First-principles data

## RuAl<sub>2</sub> (space group I4/mmm, no. 139), gold substituting for ruthenium (Au<sub>Ru</sub>), 1 in 9
DFT (PBE) results
remark: doubtful: the moment doesn't fit the electron count, so bands are partly filled on this k-mesh
M<sub>tot</sub> per cell: 0.569 μ_B
maximum atom-resolved spin moment: 0.090 μ_B

## GaAlAs2 (space group P1), Hg substituting for Ga (site 1 of 3), 1 in 6
DFT-LDA results
substitution energy E<sub>sub</sub>: 1.47 eV

## α-cristobalite-like carbon dioxide(100), 4.0 Å film
r2SCAN meta-GGA results
surface energy: -0.67 J/m^2

## Hf<sub>4</sub>CN(010) (space group Cmmm, no. 65), 7.6 Å film
DFT-LDA results
average DOS within approximately ±0.2 eV of the Fermi level: 0.808 states/eV per atom

## MgCu2-type ZrW<sub>2</sub>, neutral zirconium antisite on the tungsten site (Zr<sub>W</sub>), 24-atom cell
TPSS results
average DOS within approximately ±0.4 eV of the Fermi level: 0.571 states/eV per atom

## fcc tin(111), 8.2 Å film
DFT (PBEsol) results
average DOS within approximately ±0.2 eV of the Fermi level: 0.570 states/eV per atom

## GeSi<sub>2</sub>N<sub>4</sub> (space group P2<sub>1</sub>/m, no. 11), neutral silicon vacancy (V<sub>Si</sub>) (site 1 of 2), 28-atom cell
DFT (PBE) results
average displacement of first-nearest-neighbor atoms away from the defect site: 0.111 Å
maximum change in position of a host atom: 0.136 Å

## TiGe2, (001) film, about 11 Å thick
DFT-LDA results
average DOS within approximately ±0.2 eV of the Fermi level: 0.727 states/eV per atom